First-principles data

Sn2SeBr2 (R-3m) by r2SCAN+rVV10 => theoretical density 5.11 g/cc, decomposition energy (negative if stable) 63 meV atom⁻¹, cohesive energy (E_coh) 3.15 eV per atom